Relaxed structures from a DFT study of interstitial Li at the threading screw (c-type) dislocation in AlN (P63mc)

They can include metastable forms and reference structures, such as a clean host or a free molecule. Learned potentials proposed many of the starting structures, and made any amorphous part.

The defect in the dipole's cell (Al336LiN336, charge -1), relaxed in r2SCAN:
673
Lattice="17.0646 -18.8737 2.4891 20.2065 18.8737 -2.4891 0 0 9.9566" pbc="T T T"
N 26.641 11.685 -1.427
N 15.843 14.333 -1.363
N 17.376 11.674 -1.344
N 20.454 11.698 -1.219
N 23.547 11.702 -1.246
N 18.907 14.411 -1.138
N 22.005 14.409 -1.076
Al 14.229 9.888 -1.015
Al 26.666 9.878 -0.88
Al 15.796 7.223 -0.812
Al 17.348 9.887 -0.767
Al 15.796 12.548 -0.845
N 20.45 17.115 -0.848
Al 25.098 7.202 -0.739
Al 20.447 9.893 -0.656
Al 23.552 9.895 -0.693
Al 25.116 12.579 -0.688
Al 18.893 7.194 -0.634
Al 21.998 7.195 -0.606
Al 18.894 12.592 -0.645
Al 22.003 12.59 -0.591
Al 17.331 15.289 -0.574
Al 17.339 4.506 -0.534
Al 23.556 4.498 -0.478
Al 20.441 4.502 -0.434
Al 20.448 15.285 -0.429
Al 18.889 1.811 -0.195
Al 21.984 1.809 -0.164
Al 25.1 1.778 -0.225
Li 27.919 1.989 -0.188
N 4.922 4.512 -0.122
Al 1.815 0.886 0.049
Al 17.314 -0.878 0.124
Al 20.431 -0.88 0.129
Al 4.904 0.884 0.069
Al 32.859 0.907 0.081
Al 35.991 0.881 0.064
N 32.831 4.497 0.137
N 7.983 4.618 0.095
Al 14.121 -0.922 0.215
Al 23.535 -0.878 0.197
Al 7.941 0.927 0.242
N 9.333 2.078 0.17
N 28.036 -2.039 0.308
Al 26.598 -0.875 0.395
N 9.597 7.209 0.413
Al 15.771 -3.578 0.51
Al 6.457 3.597 0.471
N 11.069 -4.501 0.598
Al 25.08 -3.584 0.606
N 29.688 4.434 0.648
N 11.156 4.507 0.596
N 11.152 9.89 0.565
N 29.775 -4.513 0.702
Al 11.058 1.496 0.676
Al 12.668 -3.531 0.829
Al 31.311 3.486 0.788
Al 7.979 6.351 0.813
N 12.706 7.204 0.773
Al 26.607 -6.33 0.938
Al 29.694 -1.375 0.92
Al 9.447 3.773 0.884
N 28.183 7.179 0.867
N 14.256 9.894 0.886
N 7.978 -4.487 1.046
Al 28.094 -3.719 1.04
N 31.476 -1.943 1.025
N 12.866 1.962 1.049
N 26.631 9.875 1.019
N 26.584 4.496 1.15
N 14.274 4.554 1.113
N 15.811 7.209 1.089
N 17.358 9.898 1.132
N 15.81 12.591 1.051
Al 11.131 -6.288 1.173
N 9.562 -1.741 1.213
Al 29.774 6.24 1.236
Al 11.115 6.305 1.178
N 25.062 7.199 1.157
N 20.444 9.9 1.245
N 23.533 9.903 1.207
N 25.091 12.597 1.215
Al 9.569 -8.995 1.305
Al 29.737 -6.304 1.289
N 4.9 -4.473 1.33
N 18.892 7.185 1.266
N 21.981 7.19 1.296
Al 12.67 8.998 1.331
N 18.903 12.612 1.255
N 21.995 12.608 1.309
N 17.354 15.324 1.321
N 17.335 4.474 1.366
N 23.515 4.482 1.424
Al 8.015 -6.304 1.542
Al 9.565 -3.622 1.503
N 6.431 -1.774 1.513
N 34.4 -1.732 1.539
N 20.425 4.477 1.467
Al 28.221 8.966 1.454
Al 14.225 11.687 1.473
N 20.452 15.31 1.469
Al 31.321 -3.671 1.589
N 3.351 -1.767 1.64
N 15.757 1.748 1.603
Al 12.699 3.68 1.57
Al 14.232 6.344 1.589
Al 26.642 6.3 1.64
Al 15.785 9.006 1.627
N 18.859 1.77 1.706
N 21.939 1.772 1.738
N 24.955 1.762 1.675
Al 28.131 3.619 1.693
Al 25.097 8.987 1.718
Al 26.651 11.647 1.655
Al 17.34 11.689 1.734
Al 15.778 14.383 1.697
N 27.887 1.79 1.813
Al 17.329 6.298 1.829
Al 18.89 8.991 1.803
Al 21.995 8.993 1.838
Al 23.55 11.687 1.832
Al 6.468 -3.611 1.902
N 1.808 0.929 1.948
Al 15.766 3.607 1.935
Al 20.437 6.295 1.933
Al 23.543 6.297 1.883
Al 20.442 11.692 1.857
Al 18.882 14.393 1.937
N 17.3 -0.93 2.019
N 20.423 -0.924 2.031
N 4.906 0.931 1.973
N 35.963 0.94 1.957
N 32.75 1.026 2.014
Al 25.08 3.595 2.01
Al 21.998 14.384 2.001
Al 3.356 -3.598 2.051
N 14.094 -0.977 2.136
N 23.533 -0.932 2.107
Al 32.788 -0.888 2.135
N 7.945 0.939 2.105
Al 18.874 3.602 2.105
Al 21.98 3.603 2.133
Al 7.887 -0.889 2.212
Al 10.681 -0.732 2.194
Al 29.224 0.621 2.198
Al 14.128 0.946 2.206
Al 20.439 17.075 2.228
N 18.881 -14.367 2.3
N 18.873 -3.609 2.29
N 21.986 -3.611 2.33
N 26.624 -0.969 2.29
Al 1.797 -0.905 2.336
Al 4.894 -0.91 2.314
Al 35.95 -0.899 2.308
N 15.762 -14.362 2.365
N 15.754 -3.617 2.405
Al 17.305 0.91 2.366
Al 20.408 0.912 2.419
Al 26.41 0.869 2.42
N 10.965 0.985 2.428
N 6.476 3.622 2.377
N 17.324 -11.68 2.491
N 20.433 -11.672 2.477
N 18.879 -8.983 2.522
N 17.322 -6.296 2.503
N 20.432 -6.29 2.465
N 25.096 -3.624 2.511
Al 23.474 0.915 2.451
N 23.527 -11.641 2.609
N 15.77 -8.997 2.623
N 21.984 -8.972 2.568
N 23.545 -6.298 2.579
Al 3.359 1.785 2.645
N 14.206 -11.674 2.658
N 14.21 -6.338 2.692
N 12.64 -3.683 2.734
Al 15.743 -1.768 2.748
Al 18.871 -1.779 2.701
Al 21.982 -1.781 2.744
Al 34.397 1.791 2.676
N 9.552 3.694 2.742
N 31.299 3.678 2.715
N 8.025 6.327 2.712
Al 17.327 -15.288 2.826
Al 20.427 -15.292 2.83
N 25.101 -8.99 2.759
N 26.649 -6.319 2.838
N 29.715 -1.12 2.786
Al 6.437 1.786 2.761
N 12.643 -8.992 2.87
N 28.177 -3.673 2.933
Al 25.087 -1.788 2.902
Al 14.226 -15.287 2.959
Al 18.881 -12.592 3.012
N 11.075 -11.687 2.964
Al 17.331 -4.476 2.986
Al 20.431 -4.474 2.95
Al 9.492 1.847 3.04
Al 4.911 4.489 2.954
Al 15.78 -12.59 3.098
Al 21.974 -12.583 3.075
Al 17.337 -9.894 3.135
Al 20.43 -9.882 3.111
Al 18.884 -7.18 3.084
Al 21.977 -7.172 3.127
N 11.084 -6.303 3.074
Al 23.53 -4.479 3.061
N 11.156 6.278 3.079
N 29.745 6.328 3.136
Al 23.515 -9.866 3.238
N 9.532 -8.993 3.204
Al 15.793 -7.203 3.195
N 29.775 -6.293 3.189
Al 14.245 -4.539 3.183
Al 7.978 4.523 3.226
Al 32.895 4.539 3.17
N 12.705 8.973 3.232
Al 12.669 -12.592 3.329
Al 14.23 -9.891 3.306
Al 25.07 -7.193 3.316
Al 12.731 -1.961 3.325
Al 28.166 -1.846 3.328
Al 31.345 1.963 3.318
N 7.956 -6.332 3.442
Al 26.593 -4.518 3.362
N 9.425 -3.727 3.373
N 28.19 8.993 3.355
N 14.263 11.671 3.372
Al 26.631 -9.875 3.494
Al 12.679 -7.205 3.47
N 31.322 -3.569 3.479
N 12.668 3.521 3.469
N 28.088 3.829 3.542
N 14.245 6.273 3.483
N 26.589 6.356 3.538
Al 9.564 7.195 3.484
N 15.806 8.976 3.525
Al 11.12 -9.907 3.602
Al 28.183 -7.188 3.615
N 25.071 9.007 3.617
Al 11.121 9.89 3.645
N 17.37 11.675 3.631
N 26.633 11.673 3.556
N 15.848 14.362 3.584
Al 11.102 -4.516 3.663
Al 11.072 4.497 3.694
Al 29.754 4.556 3.729
N 17.343 6.269 3.728
N 18.903 8.976 3.702
N 21.991 8.989 3.739
N 23.544 11.706 3.732
Al 9.566 -7.216 3.826
Al 29.722 -4.504 3.782
N 6.429 -3.577 3.811
N 10.967 -1.38 3.797
N 29.671 1.323 3.807
N 15.782 3.563 3.826
N 20.437 6.276 3.832
N 23.524 6.283 3.785
N 20.454 11.694 3.759
N 18.914 14.399 3.839
N 25.065 3.576 3.916
Al 12.66 7.192 3.863
Al 28.212 7.198 3.937
N 22.009 14.408 3.903
N 3.341 -3.57 3.951
N 32.806 -0.812 4.041
N 18.879 3.574 4.003
N 21.973 3.576 4.032
Al 14.225 9.883 3.965
Al 31.122 -1.753 4.135
N 7.908 -0.87 4.06
N 14.122 0.865 4.121
Al 27.957 2.032 4.132
Al 26.659 9.875 4.1
Al 15.793 12.567 4.118
N 20.469 17.108 4.129
Al 7.967 -4.598 4.161
Al 9.29 -2.059 4.199
N 1.797 -0.875 4.235
N 4.885 -0.876 4.213
N 35.957 -0.866 4.202
Al 14.195 4.488 4.166
Al 15.773 7.192 4.166
Al 25.081 7.228 4.243
Al 17.339 9.882 4.208
N 26.51 0.832 4.27
N 17.304 0.877 4.258
N 20.417 0.881 4.317
Al 12.46 1.768 4.283
Al 26.591 4.615 4.268
Al 18.882 7.189 4.342
Al 20.442 9.891 4.322
Al 23.546 9.902 4.286
Al 18.895 12.584 4.332
Al 25.116 12.582 4.291
Al 4.899 -4.503 4.407
N 23.505 0.882 4.352
Al 17.311 4.495 4.442
Al 21.989 7.196 4.373
Al 22.002 12.591 4.388
Al 17.344 15.271 4.405
N 3.396 1.814 4.545
Al 20.43 4.5 4.544
Al 23.54 4.501 4.497
Al 20.454 15.28 4.547
Al 6.433 -1.81 4.648
N 15.809 -1.822 4.644
N 18.899 -1.808 4.601
N 22.017 -1.807 4.645
Al 34.348 -1.784 4.586
Al 15.705 1.804 4.622
N 34.492 1.858 4.564
N 17.324 -15.25 4.725
N 20.434 -15.258 4.731
Al 3.346 -1.806 4.724
N 6.527 1.81 4.662
N 25.173 -1.809 4.808
Al 18.857 1.81 4.777
Al 21.968 1.814 4.825
Al 25.07 1.815 4.81
N 14.212 -15.231 4.851
N 18.886 -12.57 4.912
N 17.338 -4.502 4.886
N 20.449 -4.492 4.851
N 9.707 1.856 4.897
N 4.948 4.503 4.857
N 15.773 -12.562 4.997
N 21.991 -12.566 4.975
N 17.337 -9.887 5.034
N 20.442 -9.877 5.012
N 18.891 -7.188 4.985
N 22 -7.181 5.028
N 23.572 -4.493 4.965
Al 1.833 0.889 5.024
Al 36.017 0.899 5.02
Al 17.32 -17.082 5.123
N 23.546 -9.871 5.137
N 15.795 -7.22 5.093
N 14.272 -4.61 5.079
Al 17.352 -0.88 5.092
Al 20.452 -0.88 5.108
Al 4.943 0.881 5.058
Al 33.003 0.944 5.148
N 8.063 4.516 5.117
N 32.941 4.663 5.063
N 12.659 -12.525 5.216
N 14.217 -9.868 5.203
N 25.111 -7.196 5.214
N 12.914 -2.073 5.159
Al 14.308 -0.926 5.241
Al 23.573 -0.874 5.179
Al 8.135 0.92 5.17
N 31.62 2.142 5.169
N 26.683 -4.506 5.253
N 28.411 -1.767 5.273
Al 15.78 -14.386 5.449
Al 18.881 -14.389 5.378
N 26.665 -9.887 5.392
N 12.654 -7.199 5.372
Al 18.895 -3.573 5.37
Al 22 -3.57 5.41
Al 26.722 -0.825 5.382
N 9.611 7.196 5.382
N 11.097 -9.875 5.501
N 28.227 -7.203 5.514
Al 20.44 -6.27 5.544
Al 15.797 -3.593 5.471
Al 6.483 3.58 5.466
N 11.153 9.881 5.543
Al 17.339 -11.69 5.569
Al 20.431 -11.682 5.555
Al 18.889 -8.98 5.599
Al 21.981 -8.969 5.649
Al 17.346 -6.282 5.577
N 11.091 -4.5 5.563
Al 25.105 -3.561 5.605
Al 29.87 1.537 5.63
N 11.179 4.501 5.587
N 29.753 4.562 5.607
Al 14.238 -11.67 5.728
Al 23.516 -11.666 5.697
Al 15.801 -8.998 5.702
N 9.538 -7.197 5.727
Al 23.541 -6.269 5.66
N 29.8 -4.519 5.674
Al 11.183 -1.503 5.652
Al 25.082 -8.981 5.838
Al 14.271 -6.346 5.784
Al 9.582 3.525 5.805
Al 31.452 3.858 5.832
Al 8.02 6.294 5.783
N 12.702 7.19 5.759
N 28.179 7.216 5.841
Al 12.681 -8.992 5.947
Al 26.639 -6.286 5.913
Al 12.801 -3.772 5.864
N 14.257 9.878 5.863
Al 11.127 -11.672 6.043
Al 28.207 -3.562 5.967
N 9.374 -1.961 6.012
N 28.097 1.945 6.045
N 14.263 4.485 6.049
N 26.638 9.906 6.001
N 15.837 12.543 6.018
Al 11.13 -6.303 6.137
N 7.966 -4.551 6.065
N 31.369 -1.808 6.091
N 26.567 4.57 6.144
N 15.805 7.187 6.061
N 25.064 7.223 6.141
N 17.363 9.876 6.107
N 12.681 1.737 6.217
Al 11.113 6.284 6.168
Al 29.776 6.316 6.24
N 18.896 7.179 6.243
N 20.448 9.896 6.223
N 23.535 9.913 6.186
N 18.912 12.599 6.234
N 25.101 12.611 6.19
Al 9.572 -8.995 6.28
Al 29.738 -6.294 6.278
N 4.901 -4.468 6.308
N 17.338 4.477 6.344
N 21.985 7.19 6.274
Al 12.672 8.987 6.31
N 22.002 12.609 6.288
N 17.374 15.298 6.314
N 20.437 4.475 6.445
N 23.53 4.477 6.399
Al 28.222 8.995 6.435
Al 14.234 11.67 6.444
N 20.466 15.306 6.447
Al 8.01 -6.343 6.543
Al 9.543 -3.683 6.531
Al 31.322 -3.637 6.502
N 34.439 -1.776 6.488
N 6.48 -1.746 6.545
N 15.813 1.776 6.526
Al 12.679 3.618 6.503
Al 14.227 6.3 6.542
N 3.37 -1.765 6.625
Al 28.157 3.673 6.573
Al 26.644 6.341 6.649
Al 15.785 8.989 6.6
Al 26.673 11.686 6.634
Al 29.877 -0.978 6.702
N 18.89 1.773 6.677
N 21.996 1.773 6.722
N 25.132 1.763 6.703
Al 25.101 9.009 6.701
Al 17.357 11.66 6.712
Al 15.83 14.298 6.692
Al 17.332 6.296 6.807
Al 18.896 8.982 6.781
Al 22 8.993 6.816
Al 20.453 11.688 6.837
Al 23.56 11.696 6.81
Al 6.475 -3.606 6.881
N 1.85 0.928 6.924
N 36.053 0.937 6.921
Al 15.774 3.611 6.913
Al 20.443 6.293 6.911
Al 23.55 6.298 6.859
Al 18.904 14.38 6.918
N 17.358 -17.048 7.018
Al 3.361 -3.596 7.033
N 17.348 -0.928 6.998
N 20.455 -0.921 7.009
N 4.957 0.932 6.952
N 33.104 0.916 6.991
Al 25.111 3.617 7.009
Al 22.013 14.385 6.98
N 14.3 -0.942 7.107
N 23.581 -0.925 7.073
Al 32.906 -0.905 7.115
N 8.159 0.977 7.09
Al 18.885 3.604 7.08
Al 21.997 3.604 7.117
Al 8.111 -0.946 7.157
Al 11.581 0.706 7.194
N 30.2 0.782 7.249
Al 14.366 0.884 7.22
Al 20.463 17.073 7.205
N 18.897 -14.367 7.279
N 15.789 -14.349 7.348
N 18.891 -3.606 7.27
N 22.004 -3.605 7.308
Al 1.816 -0.906 7.313
Al 4.933 -0.909 7.297
N 26.776 -0.944 7.278
Al 35.976 -0.903 7.271
Al 17.353 0.913 7.34
N 20.442 -6.29 7.444
N 15.778 -3.618 7.377
N 11.269 -1.01 7.421
Al 20.448 0.915 7.395
Al 23.573 0.922 7.421
Al 26.789 1.005 7.436
N 6.499 3.619 7.361
N 17.338 -11.672 7.469
N 20.447 -11.676 7.456
N 18.888 -8.982 7.5
N 21.996 -8.979 7.548
N 17.334 -6.295 7.478
N 25.122 -3.601 7.498
N 23.552 -11.673 7.593
N 14.239 -11.622 7.628
N 15.785 -8.98 7.601
N 23.555 -6.292 7.559
Al 3.393 1.785 7.62
N 25.105 -8.997 7.735
N 14.228 -6.32 7.685
N 12.697 -3.697 7.724
Al 18.902 -1.776 7.683
Al 22.015 -1.771 7.72
Al 6.513 1.768 7.696
Al 34.548 1.793 7.696
Al 31.616 1.89 7.686
N 9.611 3.68 7.71
N 31.356 3.733 7.675
N 8.038 6.337 7.675
Al 17.343 -15.285 7.806
Al 20.444 -15.292 7.808
N 12.651 -8.971 7.848
N 26.656 -6.333 7.804
Al 15.816 -1.783 7.769
Al 14.241 -15.258 7.923
Al 20.445 -4.471 7.929
N 28.219 -3.696 7.853
Al 25.143 -1.738 7.864
Al 4.925 4.482 7.936
Al 18.891 -12.59 7.991
N 11.094 -11.644 7.95
N 11.089 -6.275 8.039
Al 17.346 -4.479 7.961
Al 23.547 -4.467 8.041
Al 12.757 -1.854 8.033
Al 15.792 -12.575 8.07
Al 21.986 -12.592 8.056
Al 17.345 -9.888 8.114
Al 20.437 -9.884 8.09
Al 18.893 -7.179 8.063
Al 21.986 -7.174 8.105
N 11.16 6.3 8.069
N 29.741 6.29 8.137
Al 23.528 -9.885 8.214
N 9.536 -8.964 8.182
Al 15.806 -7.192 8.182
N 29.776 -6.312 8.178
Al 14.275 -4.521 8.211
Al 8.007 4.537 8.155
Al 32.916 4.534 8.202
N 12.708 8.985 8.209
Al 12.72 -12.5 8.32
Al 14.247 -9.859 8.286
Al 25.075 -7.199 8.289
Al 26.617 -4.532 8.304
Al 9.524 1.957 8.295
N 28.191 8.984 8.335
N 14.266 11.671 8.345
Al 12.684 -7.187 8.444
N 7.995 -6.269 8.439
N 31.415 -3.729 8.392
N 9.576 -3.525 8.429
Al 28.117 -1.955 8.429
N 28.131 3.632 8.42
N 12.819 3.723 8.372
N 14.285 6.328 8.443
Al 26.633 -9.889 8.47
N 26.613 6.31 8.54
Al 9.565 7.199 8.468
N 15.817 8.994 8.501
Al 11.125 -9.873 8.585
Al 28.183 -7.198 8.596
N 29.868 -1.332 8.568
N 25.081 8.997 8.597
Al 11.119 9.885 8.622
Al 11.173 -4.498 8.662
Al 29.752 -4.518 8.749
Al 11.144 4.514 8.655
Al 29.737 4.457 8.686
N 17.355 6.279 8.709
N 18.909 8.978 8.682
N 21.994 8.988 8.717
Al 9.582 -7.189 8.818
N 6.46 -3.56 8.772
N 11.284 1.366 8.786
N 15.811 3.576 8.822
N 20.444 6.277 8.81
N 23.53 6.279 8.758
Al 12.677 7.207 8.829
N 3.359 -3.568 8.932
N 25.069 3.568 8.9
Al 28.22 7.181 8.925
N 32.92 -0.879 8.989
N 18.896 3.575 8.979
N 21.983 3.577 9.014
Al 8.046 -4.489 9.12
Al 31.492 -2.038 9.149
N 8.12 -0.865 9.072
Al 30.034 0.511 9.133
N 14.34 0.866 9.066
Al 9.783 -1.767 9.229
N 1.82 -0.876 9.213
N 4.939 -0.874 9.19
N 35.989 -0.871 9.174
N 17.357 0.878 9.238
Al 12.958 2.055 9.195
Al 26.681 4.5 9.201
Al 14.275 4.596 9.166
N 26.583 0.778 9.309
N 20.431 0.879 9.291
N 23.507 0.868 9.306
Al 4.929 -4.49 9.384
N 3.366 1.816 9.519
Al 6.537 -1.802 9.566
N 18.869 -1.806 9.583
N 21.987 -1.81 9.62
Al 34.418 -1.8 9.591
N 6.447 1.827 9.591
N 31.335 1.807 9.585
N 34.44 1.821 9.595
N 17.342 -15.251 9.708
N 20.45 -15.257 9.708
Al 3.38 -1.804 9.695
N 15.731 -1.807 9.671
Al 15.809 1.81 9.664
N 14.233 -15.239 9.831
N 20.433 -4.493 9.829
N 25.087 -1.836 9.76
N 18.888 -12.567 9.891
N 17.312 -4.494 9.864
N 23.546 -4.507 9.94
N 12.552 -1.856 9.891
N 15.777 -12.555 9.971
N 21.995 -12.572 9.956
N 17.33 -9.877 10.014
N 20.438 -9.878 9.99
N 18.879 -7.184 9.964
N 21.989 -7.185 10.004
Al 17.37 -17.084 10.104
N 23.539 -9.877 10.112
N 15.77 -7.19 10.079
N 14.193 -4.513 10.101
N 12.677 -12.529 10.221
N 14.215 -9.862 10.186
N 25.09 -7.221 10.188
N 26.623 -4.592 10.203
N 12.639 -7.191 10.342
Al 18.879 -3.573 10.347
Al 15.793 -14.376 10.42
Al 18.893 -14.387 10.356
N 26.662 -9.888 10.371
Al 21.984 -3.573 10.385
Al 17.34 -11.684 10.547
Al 20.434 -11.683 10.533
N 11.092 -9.881 10.483
N 28.216 -7.21 10.498
Al 20.432 -6.27 10.522
Al 18.885 -8.977 10.578
Al 21.977 -8.972 10.625
Al 17.333 -6.273 10.56
Al 23.529 -6.279 10.634
Al 14.248 -11.664 10.719
Al 23.521 -11.67 10.667
Al 15.791 -8.98 10.683
N 9.54 -7.192 10.715
Al 25.072 -8.994 10.815
Al 14.23 -6.294 10.757
Al 12.676 -8.986 10.927
Al 11.121 -11.687 11.025
N 17.331 -17.056 12.005
